{"compound": "bare tungsten(110)", "system": "reaction [C4H11O3P]* + Mo(cht)(CO)3 → [C4H11O3P]Mo(cht)(CO)2* + CO (Mo(cht)(CO)3 = tricarbonyl(cycloheptatriene)molybdenum) at a full inhibitor layer of butylphosphonic acid (bound by BuPO3H2 → PC4H10O3* + ½ H2; 5.4 per nm²), surface cell area 1.48 nm², p = 10 Pa", "method": "transition-state theory on rev-vdW-DF2//r²SCAN+rVV10", "remark": "not checked against measurements; from a constrained structure, not a true saddle; the final products' energy is unknown; with estimated vibrations", "log10 of the net rate per site in s⁻¹, ignoring competing reactions (150 °C)": -73.6, "log10 of the net rate per site in s⁻¹, ignoring competing reactions (250 °C)": -60.4, "log10 of the net rate per site in s⁻¹, ignoring competing reactions (350 °C)": -51.4}
{"compound": "methylated amorphous SiO2 (a model of SiOCH), with 2.8 Si-CH3 and 1.4 OH per nm²", "system": "reaction O-H* + Al(iBu)3 → O-Al(iBu)2* + isobutane (Al(iBu)3 = triisobutylaluminium) at a full inhibitor layer of (dimethylamino)trimethylsilane (bound by SiMe3(NMe2) + H* → SiC3H9* + C2H7N; 0.7 per nm²), 1.45 nm² cell, gas at 10 Pa", "method": "transition-state theory on r²SCAN+rVV10", "remark": "not checked against measurements; one patch of a glass that a learned potential made; the slab may have a lower form; with estimated vibrations", "Arrhenius activation energy of the reaction from the adsorbed state (250 °C) [eV]": 1.38, "log10 of the prefactor of the reaction from the adsorbed state in s⁻¹ (250 °C)": 11.7, "log10 of the rate constant of the reaction from the adsorbed state in s⁻¹ (250 °C)": -1.6, "log10 of the reverse rate constant in s⁻¹ (250 °C)": -11.0, "log10 of the reaction probability per collision (250 °C)": -14.1}
{"compound": "bare ruthenium(0001)", "system": "reaction C4H10N* + H2 → BuNH2 + H* at a full inhibitor layer of butylamine (bound by BuNH2 → C4H10N* + ½ H2; 2.5 per nm²), surface cell area 1.57 nm²", "method": "optB88-vdW//r²SCAN+rVV10", "remark": "r2SCAN+rVV10 missed its lab check on layers' densities and losses", "reaction energy (from the separated reactants to the adsorbed products) [eV]": -1.08, "reaction energy (from the separated reactants to the separated products) [eV]": 0.37, "desorption energy of the gaseous product [eV]": 1.45}
{"compound": "silicon (100)-(2×1) surface in which every dimer carries one NH2 group and one hydrogen atom (NH2 always on the same side of the row)", "system": "reaction Si-H* + Ru(dmbd)(CO)3 → Si-Ru(CO)3(dmbd·H)* (Ru(dmbd)(CO)3 = tricarbonyl(2,3-dimethylbutadiene)ruthenium), surface cell area 1.18 nm²", "method": "HSE06-D3(BJ)//r²SCAN+rVV10", "remark": "r2SCAN+rVV10 missed its lab check on barriers; the saddle may be that of another motion", "activation barrier (from the adsorbed state) [eV]": 1.51, "transition-state energy (relative to the separated reactants) [eV]": 0.83}